Computed values

Q: What does dielectric-dependent range-separated hybrid r2SCAN give for substitutional Ga on the Te site in freestanding GaTe monolayer (remark: such values missed their lab check)?
A: The (+/0) donor level above the valence band is 0.57 eV, the donor ionization energy (+/0) is 2.27 eV, the absolute (+1/0) transition level (vacuum level = 0) is -5.52 eV, the acceptor ionization energy (0/−) is 1.35 eV, the (0/−) acceptor level below the conduction band is 1.48 eV and the absolute (0/-1) transition level (vacuum level = 0) is -4.74 eV.

Task: estimate the r2SCAN+rVV10 result for ZrCl4 adsorbed on the amorphous InGaZnO4 surface carrying 6.9 OH per square nanometre (coverage 0.86 per nm², intact) (remark: one small patch, and a learned potential made the glass; the surface is metastable, as it has a lower form; a bond of the surface opens).
Answer: min. d(Zr–O), adsorbate Zr to surface O 2.00 Å, shortest H-bond distance r(H···Cl), surface O-H donor 2.02 Å and maximum change in Zr–Cl bond length upon adsorption 0.264 Å

Task: estimate the ωB97M-V//r2SCAN+rVV10 result for AlCl3/β-Si3N4(0001) with 6.0 nm⁻² Si–H and 6.0 nm⁻² NH (coverage 0.67 per nm², intact) (remark: not checked against measurements).
Answer: adsorption energy E_ads, with ½ E(Al2Cl6) as the adsorbate reference -0.97 eV

Task: estimate the ωB97M-V//ωB97X-D3(BJ) result for the gas-phase dissociation MoO2(NMe2)⁺ → MoO2 + NMe2⁺ (remark: not checked against measurements; a ground state's spin is unsure; the ion is taken intact, though it has a lower isomer).
Answer: dissociation energy at 0 K 4.55 eV

Task: estimate the BEEF-vdW on rev-vdW-DF2 geometries result for an ordered monolayer of the alkyne C6H10 (R-C≡CH → RCC* + ½ H2, R = butyl) on clean copper (111) surface (3.64 molecules per nm², 1 per cell) (remark: this kind of calculation missed its lab check; such changes were mostly too negative).
Answer: overlayer-induced change in work function ΔW -1.64 eV

Task: estimate the r2SCAN+rVV10 result for a free-standing (112) film of 8 cation layers cut from tetragonal (P42/nmc) HfO2 (indexed on a 3.6 × 3.6 × 5.2 Å cell, with 3 × (O added as a peroxide) on each face per 36 Å² cell) (remark: not checked against measurements; it may have no barrier to the lower form; only metastable).
Answer: surface energy (mean of both faces, relative to the crystal and free O2 at 0 K) 2.36 J/m^2, E − E_ref (ref.: bulk monoclinic P21/c with isolated O2 at 0 K) 798.2 meV per cation, oxygen adsorption energy E_ads per adatom in the peroxo configuration, with respect to the clean film and O2 (exothermic if negative) 0.208 eV, ΔE above the lowest-energy configuration found for the same film 23 meV per cation, vacuum-level difference ΔE_vac between the two sides (absolute value) 0.01 eV and change in ionization potential relative to the bare film (from the bulk VBM, averaged over both surfaces) 2.44 eV

Task: estimate the PBEsol on HSE06 geometries result for N on O's site next to a vacancy of O in wurtzite ZnO in P63mc (charge 0, spin 1/2, about Cs symmetry, nucleus: O with 4 Zn at 1.95 to 1.99 Å, 1.95 Å from the atom with the most spin, mean of 2 alike) (remark: this charge is never the stable one).
Answer: isotropic part of the ¹⁷O hyperfine tensor -21.6 MHz, electron–nuclear dipolar coupling constant T for ¹⁷O (A∥ = A_iso + 2T) -3.68 MHz, electric quadrupole interaction constant eQV_zz/h of O-17 -0.80 MHz and integrated spin magnetization in the atom's Voronoi volume 0.027 electrons

Q: What does r2SCAN-D4/SMD//B3LYP-D4 give for the aqueous cleavage of the Si-F bond of Si(OH)3-F by water (helped by NH4⁺) (3 further explicit waters, etchant at 1 mol/L, associative path) (remark: this method missed its lab check)?
A: The ΔG‡ at 25 °C (maximum rise in G from the reactants or any prior minimum) is 63.5 kJ mol⁻¹ and the per-bond log10 TST rate (rate in s⁻¹) for 1 M etchant at T = 25 °C is 1.7.

Task: estimate the RPBE//rev-vdW-DF2 result for CCHCH2CC* → CCHCHCC* + H* on Ru(0001).
Answer: intrinsic activation energy of the surface step, from the adsorbed reactant 0.94 eV

Task: estimate the r2SCAN meta-GGA result for an In atom (with a share of the trapped electrons; neighbours O at 2.02, 2.12 and 2.19 Å; nearest metal Ga at 2.54 Å; 2.08 Å from the defect) at an O vacancy (charge 0; the missing O was bonded to 1 In and 2 Ga; nearest metals Ga at 1.4 Å, Ga at 2.0 Å, In at 2.1 Å, Ga at 3.4 Å and Ga at 3.4 Å) in a-In-Ga-O (cation ratio In:Ga = 1:2) (remark: such values missed their lab check, which had only other elements; a learned potential made the glass).
Answer: ¹¹⁵In NQCC (C_Q) -473 MHz and quadrupolar asymmetry parameter ηQ 0.15

Task: estimate the r2SCAN+rVV10 result for a 3-atom Au cluster on Si(111), with one CH3 on each top Si atom (unreacted with the surface) (remark: this method missed its lab check; may include a change of the surface itself).
Answer: energy of the heaped or upright form less the flat-lying form -0.03 eV

Q: What does PBE0-D3(BJ)/SMD//B3LYP-D4 with no outer waters give for the aqueous conversion of [InF2(H2O)4]⁺ (octahedral, singlet) to [InF2(H2O)5]⁺ (pentagonal bipyramidal, singlet) (balanced by liquid water) (remark: not checked against measurements; a structure keeps a stray imaginary mode)?
A: The standard ΔG at 25 °C is 21.5 kJ mol⁻¹.

Q: What does r2SCAN on r2SCAN+rVV10 geometries give for one Cl2 molecule in porous organosilicate glass (SiCOH) with a CH3:Si ratio of 2:3 (Si27C18O45H54 model) (at one cell's bottleneck, centred 2.44 Å from the nearest atom of the undisturbed glass, closest contact Cl to H 2.81 Å) (remark: not checked against measurements; the glass is a bond-switching model; for the intact gas, which may also react with the glass)?
A: The ETS − E_gas for permeation (TS: highest point of the easiest path through the glass, gas: free-gas reference state) is 0.03 eV and the percolation barrier for diffusion through the glass, measured from the deepest site is 0.24 eV.

Task: estimate the DFT (PBEsol) result for a single Rh adatom on the Rh_0.75W_0.25 surface alloy on Rh(111) (alloyed in the top layer only) (remark: the added element's arrangement is assumed).
Answer: d(ad–W), shortest, most stable site 2.29 Å, vertical adatom height in the most favourable adsorption site, referenced to the clean surface's outermost atom 1.81 Å, Bader charge q in the most favorable site -0.20 e and unsigned Hirshfeld spin moment of the adatom in its ground-state adsorption site 0.00 Bohr magnetons

Task: estimate the r2SCAN meta-GGA result for interstitial W in diamond-cubic germanium in Fd-3m, cubic (in the lowest form on its migration path) (remark: a rival form or path lies close; this method missed its lab check).
Answer: Ω_rel at q = 0 9.7 Å³

Task: estimate the HSE06 hybrid DFT result for a Sb atom occupying a Ga lattice site in wurtzite gallium nitride (net spin 0 μB at charge +2 and 1 μB at charge +1) (remark: such barriers missed their lab check, and real ones can be far lower).
Answer: hole capture barrier Eb (classical, CCD, initial charge state q = +1) 0.90 eV

Q: What does r2SCAN+rVV10 give for pseudomorphic cobalt on molybdenum (110) (remark: this method missed its lab check on wetting; the reference is hcp Co, though this method puts fcc lower)?
A: The formation energy per atom of monolayer 1 relative to the unstrained bulk metal (negative = wetting) is 0.00 eV, the formation energy per atom of monolayer 2 relative to the unstrained bulk metal is 0.20 eV, the formation energy per atom of monolayer 3 relative to the unstrained bulk metal is 0.25 eV and the excess surface energy of the monolayer-covered substrate over the bare substrate, bulk-metal reference is 0.01 J/m^2.

Q: What does transition-state theory on HSE06-D3(BJ)//r2SCAN+rVV10 give for the reaction O-H* + Ru(EtCp)2 → O-Ru(EtCp)* + EtCpH (Ru(EtCp)2 = bis(ethylcyclopentadienyl)ruthenium) at a full inhibitor layer of pivalic acid (bound by tBuCOOH + OH* → C5H9O2* + H2O; 2.8 per nm²) on a-SiO2 with a surface OH coverage of 4.1 per nm² (1.45 nm² cell, gas at 10 Pa) (remark: not checked against measurements; one patch of a glass that a learned potential made; the slab has a lower form; with estimated vibrations)?
A: The Arrhenius activation energy at 250 °C, relative to the adsorbed state is 3.54 eV, the log10 of the first-order rate constant for reaction of the adsorbed species, in s⁻¹, at 250 °C is -23.1, the log10(k_rev/s⁻¹) at 250 °C is 6.4 and the log10 of the probability of reaction per gas-surface collision at 250 °C is -36.1.

Q: What does r2SCAN+rVV10//rev-vdW-DF2 give for the reaction Ir(hfac)(CO)2* → Ir(hfac)(CO)* + CO* on Ir(211) (hfac: hexafluoroacetylacetonate) (remark: the same calculation in rev-vdW-DF2 missed its lab check)?
A: The intrinsic activation energy of the surface step, from the adsorbed reactant is 0.01 eV and the transition-state energy relative to the gas-phase reactant is -5.00 eV.

Task: estimate the PBEsol + Boltzmann transport with a constant relaxation time result for Nb3Sb in Pm-3n, cubic (r2SCAN structure) (remark: the same calculation in r2SCAN missed its lab check on Hall coefficients for a constant mean free path; the mean Hall coefficient's sign depends on the scattering that is assumed).
Answer: ordinary Hall effect (OHE) coefficient at 295 K (weak field, negative for electrons) -0.195 ×10⁻¹⁰ m³/C

Q: What does DFT-LDA give for polar o-ZrO2 co-doped with cation-site Sc (3.12%) and anion-site F (1.56%) (stress-free, one quasi-random Zr31ScO63F cell, uniform polarization reversal through the tetragonal structure) (remark: not checked against measurements)?
A: The polarisation switching barrier is 39.9 meV per formula unit, the ΔE(reversed − initial), same dopant site occupancy is 3.6 meV per formula unit and the spontaneous polarisation along c, taken as half the switched charge is 54.9 μC/cm2.

Task: estimate the CCSD(T)//ωB97X-D3(BJ) result for the gas-phase dissociative ionization e⁻ + GeMe2F → GeMe2⁺ + F + 2 e⁻ (remark: not checked against measurements).
Answer: thermodynamic threshold (T = 0 K) 12.31 eV

Task: estimate the rev-vdW-DF2 result for an antiparallel bilayer of ZrSe2 in AbC AcB stacking (at +4% biaxial strain, sites lettered from the bottom, anions in capitals) (remark: not checked against measurements; sensitive to the choice of valence shells).
Answer: interlayer spacing d (between the facing atomic planes) 3.072 Å

Task: estimate the r2SCAN+rVV10 result for an M-phase (P21/c) ZrO2 (001) film with 6 layers of metal ions and vacuum on both sides (with 3 H2O taken up on each face per 27 Å² cell) (remark: not checked against measurements).
Answer: E − E_ref (ref.: bulk monoclinic P21/c with isolated H2O at 0 K) -146.2 meV per cation